First-principles data

clean W(110), surface W atom (bonded to 10 W, and to S of the adsorbate; level with the adsorbate-free surface's top heavy atom; one of 3 alike) beside reacted SOCl2 (split into S (on W), O (on W) and 2 × Cl (on W)), areal coverage of 0.88 per square nanometer by PBEsol ΔSCF on r2SCAN+rVV10 geometries (remark: its lab check passed, but had no case like this; other products may be lower) → core-level W 4f7/2 binding energy (from the Fermi level, calibrated to one measured line) 31.26 eV, core-level W 4f7/2 binding-energy shift (relative to the substrate's own line) -0.13 eV